DFT results

At the PBEsol ΔSCF on r2SCAN geometries level, B on Ga's site next to Cu on Ga's site in zinc-blende GaAs (F-43m) (charge -2, atom: B with 4 As at 2.14 to 2.18 Å, part of the defect) (remark: such values missed their lab check, which had only other elements; one k-point can split like atoms by about 0.3 eV) shows a core-level B 1s binding-energy shift (relative to B on Ga's site at charge 0) of -0.56 eV.

According to PBEsol on HSE06 geometries, the C_Al-Mg_Al complex in α-Al2O3 (charge -1, spin 1/2, about C1 symmetry, nucleus: Al with 6 O at 1.83 to 2.08 Å, 3.14 Å from the atom with the most spin) (remark: the isotropic part lacks core polarization) has an isotropic ²⁷Al hyperfine coupling a of 20.1 MHz and an axial ²⁷Al hyperfine coupling b (A∥ = a + 2b) of 1.59 MHz.

According to r2SCAN meta-GGA, an In atom (bonded to 5 O; 2.27 Å from the defect) at an O vacancy (charge +2; the missing O was bonded to 2 In and 1 Zn; nearest metals Zn at 1.9 Å, In at 1.9 Å, In at 2.3 Å, In at 3.1 Å and In at 3.2 Å) in amorphous InGaZnO_x (In/Ga/Zn molar ratio 4/1/1) (remark: not checked against measurements; a learned potential made the glass; without the cell's charged background, about 0.2 eV higher per unit of positive charge; with the core hole its sign may differ) has an initial-state In 1s binding-energy shift (relative to its element's mean in the defect-free film) of 0.05 eV and an initial-state In 1s binding-energy shift (relative to the same atom without the defect) of 0.26 eV.

At the r2SCAN meta-GGA level, near-interfacial V_O in an amorphous HfO2/Al2O3 bilayer, both layers amorphous (4.1 Å into the amorphous Al2O3 from interface 1, at a site bonded to 3 Al) (remark: one site in one model; a metastable level in HSE06; a nearby site is lower; a lower state of another sort isn't counted; not converged with the cell's size; a lower structure may be missing; the same calculation in HSE06 missed its lab check) shows a transition level above valence band of amorphous HfO2 (+2/+1) of 3.36 eV.

At the r2SCAN ΔSCF on r2SCAN+rVV10 geometries level, a surface Ru atom (bonded to 9 Ru, and to Cl of the adsorbate; 1.2 Å below the adsorbate-free surface's top heavy atom; one of 2 alike) beside intact adsorbed AlMeCl2 on (0001) face of ruthenium with 25% of its hcp hollows filled by oxygen in a 2×2 superstructure (coverage 0.99 per nm²) (remark: its lab check passed, but had no case like this) shows a core-level Ru 3d5/2 binding energy (from the Fermi level, calibrated to one measured line) of 279.60 eV, a core-level Ru 3d5/2 binding-energy shift (relative to the substrate's own line) of -0.39 eV, an initial-state part of the Ru 3d5/2 shift (relative to the substrate's own line) of -0.34 eV and a final-state (screening) part of the Ru 3d5/2 shift (relative to the substrate's own line) of -0.05 eV.

According to ωB97M-V//ωB97X-D3(BJ), the reaction Nb(CH3)3Cl2(g) + Si2H6(g) → Nb(SiH3)(CH3)2Cl2(g) + SiH3CH3(g) (remark: not checked against measurements) has a reaction enthalpy at 298 K of -21.0 kJ/mol, a Gibbs energy of reaction at 100 °C and 1 bar of -18.2 kJ/mol, a Gibbs energy of reaction at 200 °C and 1 bar of -18.1 kJ/mol, a Gibbs energy of reaction at 300 °C and 1 bar of -18.0 kJ/mol and a Gibbs energy of reaction at 400 °C and 1 bar of -18.0 kJ/mol.

According to PBEsol on HSE06 geometries, the Al_Si-F_O complex in zircon-type ZrSiO4 (charge -1, spin 1/2, about Cs symmetry, nucleus: Zr with 7 O at 2.16 to 2.34 Å and 1 F at 2.25 Å, with the most spin) (remark: not checked against measurements) has a quadrupole coupling eQVzz/h of ⁹¹Zr of -37.1 MHz.

According to r2SCAN meta-GGA, rhodium interstitial in amorphous MgAl2O4 (charge +1, Fermi level at mid-gap, mean over cells' lowest sites) (remark: not checked against measurements; a learned potential made the glass) has a solution energy (against bulk Rh) of 3.02 eV and a solution energy (against a free Rh atom) of -2.39 eV.

At the rev-vdW-DF2//r2SCAN+rVV10 level, the etch step (*N)2(*NH)SiCl + HF(g) → (*N)(*NH)SiClF + *NH (HF breaking the Si-N back bond (to *N)) on β-Si3N4(0001) with 6.0 NH2 and 6.0 NH per nm² (1.50 nm² cell) (remark: not checked against measurements) shows an adsorption energy before reaction (negative if bound) of -0.77 eV, a reaction energy (from the separated reactants to the product) of 0.30 eV and a reaction energy (from the separated reactants to the product, at the best site found) of -0.07 eV.

At the r2SCAN meta-GGA level, one extra Ir atom in CoSi2 (Fm-3m) (having taken the site of one Co, which it pushed off) shows a distance from the Ir defect atom to the nearest Co site of the perfect lattice of 0.08 Å.

At the r2SCAN meta-GGA level, an In atom (bonded to 6 O at 2.09 to 2.41 Å) in amorphous In-Ga oxide (In:Ga = 2:1) (defect-free, quenched sample 4) (remark: such values missed their lab check, which had only other elements; a learned potential made the glass) shows a quadrupole coupling C_Q of ¹¹⁵In of -213 MHz and a field-gradient asymmetry η of 0.74.

According to r2SCAN+rVV10//rev-vdW-DF2, the reaction Hf(MeCp)2(NH3)* → Hf(MeCp)2* + NH3* on Hf/N-terminated HfN(100) (remark: this method puts whole depositions too far uphill) has a reaction energy (each species adsorbed separately) of -1.07 eV.

According to r2SCAN+rVV10, one adsorbed Mn atom on an Al(110) substrate (remark: this method missed its lab check on metal adatoms; one such structure, met by chance) has an adsorption energy from the free atom, once it has entered or rearranged the surface of -3.622 eV.

According to r2SCAN meta-GGA, the La_Hf-Ta_Hf complex in monoclinic HfO2 (charge 0) has a Bader charge of O (one atom 3.1 Å from the defect's centre) of -1.32 e, a Bader charge of O (one atom 3.3 Å from the defect's centre) of -1.35 e, a Bader charge of O (one atom 3.4 Å from the defect's centre) of -1.32 e, a Bader charge of O (one atom 3.6 Å from the defect's centre) of -1.34 e, a Bader charge of O (one atom 3.7 Å from the defect's centre) of -1.33 e and a Bader charge of O (one atom 4.0 Å from the defect's centre) of -1.35 e.

According to r2SCAN meta-GGA, an O atom (bonded to 4 Zn at 1.84 to 2.21 Å) in amorphous indium zinc oxide with an atomic In:Zn ratio of 1:5 (defect-free, quenched sample 6) (remark: such values missed their lab check; a learned potential made the glass) has a quadrupole coupling C_Q of ¹⁷O of 2.95 MHz and a field-gradient asymmetry η of 0.89.

At the r2SCAN+rVV10 level, a surface O atom (bonded to 2 In, and to Si of the adsorbate; 0.2 Å above the adsorbate-free surface's top heavy atom) beside reacted SiCl4 (split into Cl3Si (on O) and Cl (on In)) on clean bixbyite In2O3(111) surface (coverage 0.56 per nm²) (remark: other products may be lower) shows a shortest bond length O-In of 2.35 Å, a longest bond length O-In of 2.36 Å and a bond length O-Si (to the adsorbate) of 1.60 Å.